Simulation summary

crystal & symmetry & theory & remark & mean electron mass [m_e] \\
\hline
Na$_2$GeTeO$_6$ & No. 148 & DFT-r2SCAN & - & 0.58 \\
SrPb$_3$Te$_4$ & No. 65 & DFT-r2SCAN & doubtful & 0.16 \\